DFT results

Crystal & Space group & Case & Theory & Magnetic moment of Mg in the lowest-energy state [Bohr magnetons] & Relaxation volume Ω$_{rel}$ of the lowest-energy state [Å^3] & Shortest Mg-C distance in the lowest-energy state [angstrom] \\
\hline
CTa$_2$ & P-3m1 & Mg diffusing by the vacancy mechanism, substitutional on the Ta site, paired with V_Ta & DFT (r2SCAN) & 0 & -1.0 & 2.28 \\